{"compound": "non-crystalline Bi0.69Si0.16Nb0.15O1.73", "method": "r2SCAN+rVV10", "remark": "a learned potential made the glass", "Cahill-Pohl minimum thermal conductivity at 300 K [W/(m K)]": 0.53, "Cahill-Pohl minimum thermal conductivity at high temperature [W/(m K)]": 0.55, "longitudinal speed of sound [km/s]": 2.99, "transverse speed of sound [km/s]": 1.64}
{"compound": "non-crystalline Ge27Se45Te28", "method": "r2SCAN+rVV10", "remark": "a learned potential made the glass; its conductivities tend to be high", "Cahill-Pohl minimum thermal conductivity at 300 K [W/(m K)]": 0.24, "Cahill-Pohl minimum thermal conductivity at high temperature [W/(m K)]": 0.24, "longitudinal speed of sound [km/s]": 2.11, "transverse speed of sound [km/s]": 1.13}
{"compound": "non-crystalline Ag5Sb45Se50", "method": "r2SCAN+rVV10", "remark": "a learned potential made the glass; its conductivities tend to be high", "Cahill-Pohl minimum thermal conductivity at 300 K [W/(m K)]": 0.27, "Cahill-Pohl minimum thermal conductivity at high temperature [W/(m K)]": 0.28, "longitudinal speed of sound [km/s]": 2.35, "transverse speed of sound [km/s]": 1.22}
{"compound": "non-crystalline In0.66Al0.34O1.5", "method": "r2SCAN+rVV10", "remark": "a learned potential made the glass", "Cahill-Pohl minimum thermal conductivity at 300 K [W/(m K)]": 0.99, "Cahill-Pohl minimum thermal conductivity at high temperature [W/(m K)]": 1.1, "longitudinal speed of sound [km/s]": 5.34, "transverse speed of sound [km/s]": 2.77}
{"compound": "amorphous Si91La9 oxide", "method": "r2SCAN+rVV10", "remark": "a learned potential made the glass; the cells have voids", "Cahill-Pohl minimum thermal conductivity at 300 K [W/(m K)]": 0.98, "Cahill-Pohl minimum thermal conductivity at high temperature [W/(m K)]": 1.1, "longitudinal speed of sound [km/s]": 5.43, "transverse speed of sound [km/s]": 3.25}
{"compound": "amorphous La53Ti33Si14 oxide", "method": "r2SCAN+rVV10", "remark": "a learned potential made the glass", "Cahill-Pohl minimum thermal conductivity at 300 K [W/(m K)]": 0.84, "Cahill-Pohl minimum thermal conductivity at high temperature [W/(m K)]": 0.93, "longitudinal speed of sound [km/s]": 4.92, "transverse speed of sound [km/s]": 2.45}
{"compound": "amorphous Ge10As5Se45Te40", "method": "r2SCAN+rVV10", "remark": "a learned potential made the glass; its conductivities tend to be high", "Cahill-Pohl minimum thermal conductivity at 300 K [W/(m K)]": 0.24, "Cahill-Pohl minimum thermal conductivity at high temperature [W/(m K)]": 0.24, "longitudinal speed of sound [km/s]": 2.11, "transverse speed of sound [km/s]": 1.16}
{"compound": "non-crystalline Zr0.37La0.31Al0.25Nb0.07O1.755", "method": "r2SCAN+rVV10", "remark": "a learned potential made the glass", "Cahill-Pohl minimum thermal conductivity at 300 K [W/(m K)]": 0.98, "Cahill-Pohl minimum thermal conductivity at high temperature [W/(m K)]": 1.1, "longitudinal speed of sound [km/s]": 5.63, "transverse speed of sound [km/s]": 2.91}
{"compound": "non-crystalline Si0.41Al0.38Ca0.21OxNy (N/(N+O) = 0.5)", "method": "r2SCAN+rVV10", "remark": "a learned potential made the glass", "Cahill-Pohl minimum thermal conductivity at 300 K [W/(m K)]": 1.4, "Cahill-Pohl minimum thermal conductivity at high temperature [W/(m K)]": 1.9, "longitudinal speed of sound [km/s]": 8.21, "transverse speed of sound [km/s]": 4.58}
{"compound": "non-crystalline S20Sb24Se28Te28", "method": "r2SCAN+rVV10", "remark": "a learned potential made the glass; its conductivities tend to be high", "Cahill-Pohl minimum thermal conductivity at 300 K [W/(m K)]": 0.27, "Cahill-Pohl minimum thermal conductivity at high temperature [W/(m K)]": 0.27, "longitudinal speed of sound [km/s]": 2.30, "transverse speed of sound [km/s]": 1.28}
{"compound": "non-crystalline Sn0.8Al0.2O1.9", "method": "r2SCAN+rVV10", "remark": "a learned potential made the glass", "Cahill-Pohl minimum thermal conductivity at 300 K [W/(m K)]": 1.0, "Cahill-Pohl minimum thermal conductivity at high temperature [W/(m K)]": 1.2, "longitudinal speed of sound [km/s]": 5.54, "transverse speed of sound [km/s]": 2.85}
{"compound": "non-crystalline In0.95Zn0.05O1.48", "method": "r2SCAN+rVV10", "remark": "a learned potential made the glass", "Cahill-Pohl minimum thermal conductivity at 300 K [W/(m K)]": 0.85, "Cahill-Pohl minimum thermal conductivity at high temperature [W/(m K)]": 0.94, "longitudinal speed of sound [km/s]": 4.76, "transverse speed of sound [km/s]": 2.40}
{"compound": "non-crystalline Zr0.57Al0.32Nb0.11O1.895", "method": "r2SCAN+rVV10", "remark": "a learned potential made the glass", "Cahill-Pohl minimum thermal conductivity at 300 K [W/(m K)]": 1.2, "Cahill-Pohl minimum thermal conductivity at high temperature [W/(m K)]": 1.4, "longitudinal speed of sound [km/s]": 6.28, "transverse speed of sound [km/s]": 3.33}
{"compound": "non-crystalline Si0.81Ca0.19O1.81", "method": "r2SCAN+rVV10", "remark": "a learned potential made the glass; the cells have voids", "Cahill-Pohl minimum thermal conductivity at 300 K [W/(m K)]": 1.0, "Cahill-Pohl minimum thermal conductivity at high temperature [W/(m K)]": 1.2, "longitudinal speed of sound [km/s]": 5.86, "transverse speed of sound [km/s]": 3.41}
{"compound": "non-crystalline Ta0.84W0.16O2.58", "method": "r2SCAN+rVV10", "remark": "a learned potential made the glass", "Cahill-Pohl minimum thermal conductivity at 300 K [W/(m K)]": 0.68, "Cahill-Pohl minimum thermal conductivity at high temperature [W/(m K)]": 0.71, "longitudinal speed of sound [km/s]": 3.71, "transverse speed of sound [km/s]": 2.05}
{"compound": "amorphous Hf58Y20Nb16Zr6 oxide", "method": "r2SCAN+rVV10", "remark": "a learned potential made the glass", "Cahill-Pohl minimum thermal conductivity at 300 K [W/(m K)]": 0.93, "Cahill-Pohl minimum thermal conductivity at high temperature [W/(m K)]": 1.0, "longitudinal speed of sound [km/s]": 4.86, "transverse speed of sound [km/s]": 2.56}